PBEsol + spin-orbit coupling predicts that C14 Laves phase ZrRe2 has an energy of the highest-frequency phonon mode of 32 meV.
r2SCAN predicts that L21 ScPd2Al has an energy of the highest-frequency phonon mode of 38 meV.